DFT results

With r2SCAN meta-GGA, we obtain for a Ga atom (bonded to 5 O at 1.88 to 2.15 Å) in amorphous indium gallium zinc oxide with an atomic ratio of In:Ga:Zn = 1:4:1 (undefected host, quenched structure no. 7) (remark: such values missed their lab check; a learned potential made the glass; the sign means little, as η is near 1) a ⁷¹Ga quadrupole coupling C_Q (eQV_zz/h) of -18.9 MHz and an EFG asymmetry parameter η of 0.99.